At the harmonic transition-state theory on optB88-vdW//rev-vdW-DF2 level, CH₃OH* dissociation to CH₃O* + H* on CH₂CHCH₂/Rh(111) with 3.0 CH₂CHCH₂ species/nm² (1.01 nm² cell) (remark: the same calculation in rev-vdW-DF2 missed its lab check on clean surfaces' barriers; any barrier to entering the layer is left out) shows a log10 of the unblocked reaction probability per gas-surface encounter at 300 °C (no blocking by the layer) of -3.5.

At the PBEsol ΔSCF on r2SCAN+rVV10 geometries level, a Sn atom (bonded to 4 Cl, and to O of the surface) of intact adsorbed SnCl4 on amorphous Al₂O₃ with 7.2 OH groups/nm² (coverage 0.90 per nm²) (remark: not checked against measurements; one small patch, and a learned potential made the glass; the surface is metastable, as it has a lower form) shows a ΔE_B(Sn 3d5/2) relative to Sn bound to 4 Cl in SnCl₄(g) of -2.45 eV.

According to B2GP-PLYP-D3(BJ)//ωB97X-D3(BJ), the gas-phase dissociative ionization e⁻ + Ti(NMe2)2(OH)2 → Ti(NMe2)2(OH) + OH⁺ + 2 e⁻ (remark: not checked against measurements) has an E_th (thermochemical, 0 K) of 17.87 eV.

At the r2SCAN-D4//ωB97X-D3(BJ) level, the entrance complex for the RhCl₂ + HCl abstraction channel of the gas-phase H + RhCl₃ reaction (doublet) (remark: not checked against measurements; a ground state's spin is unsure) shows an enthalpy relative to the separated reactants at 298 K of -275.3 kJ mol⁻¹.